DFT results

OH adsorbed on C6H6-precovered Mo(110) with 1.7 C6H6 per nm², lateral cell area: 1.75 nm² | RPBE//rev-vdW-DF2 (remark: the same calculation in rev-vdW-DF2 missed its lab check on clean surfaces; the clean surface's cell may differ in width) | change in adsorption energy from the clean surface (positive if weaker): 0.22 eV
HCOO coadsorbed with acac on Ir(111) (acac preadsorbed at 1.9 nm⁻²), 1.61 nm² cell, acac: acetylacetonate | RPBE//rev-vdW-DF2 (remark: the same calculation in rev-vdW-DF2 missed its lab check on clean surfaces; the clean surface's cell may differ in width) | change in adsorption energy from the clean surface (positive if weaker): 0.07 eV
SiH3CH3 adsorbate on RuSi(110) in the CsCl structure, terminated by both Ru and Si, carrying 7.2 preadsorbed Cl per nm², lateral cell area: 0.97 nm² | r2SCAN+rVV10//rev-vdW-DF2 (remark: the same calculation in rev-vdW-DF2 missed its lab check on clean surfaces; the layer rearranges into a higher form than its reference, and a lower one may exist; it may split as it lands) | change in adsorption energy from the clean surface (positive if weaker): 0.80 eV
CH3CH2OH adsorbed on Rh(111) precovered with 1.9 (MeCp) per nm², 1.57 nm² cell | rev-vdW-DF2 (remark: this method missed its lab check on clean surfaces; the clean surface's cell may differ in width; it binds differently on the clean surface) | change in adsorption energy from the clean surface (positive if weaker): 0.12 eV
Al(CH3CH(CH2)CH3)3 adsorbed on Al-terminated θ-CuAl2(001) precovered with 1.6 hfac per nm², 1.83 nm² cell, hfac: hexafluoroacetylacetonate | rev-vdW-DF2 (remark: this method missed its lab check on clean surfaces; the surface itself rearranges; it may split as it lands; an adsorbed state may be short-lived; it binds differently on the clean surface) | change in adsorption energy from the clean surface (positive if weaker): 0.46 eV
MoCl5 adsorbed on the Cl-precovered (4.8 nm⁻²), Si-terminated (112) surface of tetragonal MoSi2, lateral cell area: 1.24 nm² | optB88-vdW//rev-vdW-DF2 (remark: the same calculation in rev-vdW-DF2 missed its lab check on clean surfaces; the surface itself rearranges; the layer rearranges into a higher form than its reference, and a lower one may exist; it may split as it lands; an adsorbed state may be short-lived) | change in adsorption energy from the clean surface (positive if weaker): 2.11 eV
NH3/Ru(10-15) precovered with dmpd at a density of 1.2 nm⁻², 1.69 nm² cell, dmpd: 2,4-dimethylpentadienyl | RPBE//rev-vdW-DF2 (remark: the same calculation in rev-vdW-DF2 missed its lab check on clean surfaces; the clean surface's cell may differ in width) | change in adsorption energy from the clean surface (positive if weaker): 0.12 eV
AlH3(N(CH3)3) adsorbed on Al-terminated RuAl(100) precovered with 1.9 dmbd per nm², 1.61 nm² cell, dmbd: 2,3-dimethylbutadiene | optB88-vdW//rev-vdW-DF2 (remark: the same calculation in rev-vdW-DF2 missed its lab check on clean surfaces; the clean surface's cell may differ in width) | change in adsorption energy from the clean surface (positive if weaker): -0.05 eV
Co(tmeda)Cl2 adsorbed on Si-terminated CoSi2(111) precovered with 2.7 N(CH3)2 per nm², 1.49 nm² cell, tmeda: tetramethylethylenediamine | RPBE//rev-vdW-DF2 (remark: the same calculation in rev-vdW-DF2 missed its lab check on clean surfaces; a bond is so stretched that an adsorbate may be little more than its pieces; includes a transfer of charge that depends on the cell, and is probably overstated; an adsorbed state may be short-lived; it binds differently on the clean surface) | change in adsorption energy from the clean surface (positive if weaker): 1.32 eV
TiCl4 adsorbate on the Al termination of Al3Ti(110) with an existing CH3CH(CH2)CH3 adlayer (3.6 CH3CH(CH2)CH3 nm⁻²), lateral cell area: 1.4 nm² | rev-vdW-DF2 (remark: this method missed its lab check on clean surfaces; it binds differently on the clean surface) | change in adsorption energy from the clean surface (positive if weaker): 1.75 eV
AlI3 adsorbate on the NiAl(110) slab with mixed Al–Ni termination and a pre-existing adlayer of 3.2 CH2CHCH2 units per nm², lateral cell area: 0.94 nm² | r2SCAN+rVV10//rev-vdW-DF2 (remark: the same calculation in rev-vdW-DF2 missed its lab check on clean surfaces; the layer rearranges into a higher form than its reference, and a lower one may exist; it may split as it lands) | change in adsorption energy from the clean surface (positive if weaker): 0.13 eV
SiHCl3 adsorbed on Ni/Si-terminated NiSi(111) precovered with 1.9 (EtCp) per nm², 1.54 nm² cell | r2SCAN+rVV10//rev-vdW-DF2 (remark: the same calculation in rev-vdW-DF2 missed its lab check on clean surfaces; the clean surface's cell may differ in width) | change in adsorption energy from the clean surface (positive if weaker): -0.11 eV
SiH3N(CH3)2 on CoSi(100) (Co/Si termination) precovered by 1,4-diisopropyl-1,4-diazabutadiene at 0.6 per nm², 1.56 nm² cell, iPr-dad: 1,4-diisopropyl-1,4-diazabutadiene | rev-vdW-DF2 (remark: this method missed its lab check on clean surfaces; it may split as it lands; an adsorbed state may be short-lived; the clean surface's cell may differ in width) | change in adsorption energy from the clean surface (positive if weaker): 0.04 eV
Ti(N(CH3)2)2Cl2 adsorbed on Al-terminated γ-TiAl(110) precovered with 3.7 CH3CH(CH2)CH3 per nm², lateral cell area: 1.37 nm² | optB88-vdW//rev-vdW-DF2 (remark: the same calculation in rev-vdW-DF2 missed its lab check on clean surfaces; the surface itself rearranges; may include a further rebuilding of the surface; it binds differently on the clean surface) | change in adsorption energy from the clean surface (positive if weaker): 1.63 eV
Si3H8 on Si-terminated Mo3Si(110) with 7.4 Br atoms per nm² preadsorbed, lateral cell area: 1.35 nm² | rev-vdW-DF2 (remark: this method missed its lab check on clean surfaces; it may split as it lands; it binds differently on the clean surface) | change in adsorption energy from the clean surface (positive if weaker): 1.77 eV
Ti(N(CH3)2)2Cl2 adsorbed on Si-terminated C54-TiSi2(111) precovered with 13.9 H per nm², lateral cell area: 1.36 nm² | optB88-vdW//rev-vdW-DF2 (remark: the same calculation in rev-vdW-DF2 missed its lab check on clean surfaces; the surface itself rearranges; may include a further rebuilding of the surface; it binds differently on the clean surface) | change in adsorption energy from the clean surface (positive if weaker): 0.96 eV